rev-vdW-DF2 run on loss of one I atom from adsorbed CH3CH2I to the Ru(0001) surface, leaving C2H5* and I*, at a CH3 precoverage of 5.9 per nm², cell cross-section 1.02 nm^2 finished: r(C···I) of the scissile bond in the transition structure = 2.91 angstrom, ν‡ (magnitude of the imaginary frequency, fixed slab) = 88 1/cm, q_ads(TS), net Bader charge = -0.09 e, ZPE correction to Ea,fwd = -0.10 eV